DFT results

According to PET-OMat-S (machine-learned potential), RuCo2NiSi8 (space group No. 12) (-1% biaxial strain in the (100) plane) has a volume of 13.5 Å^3/atom.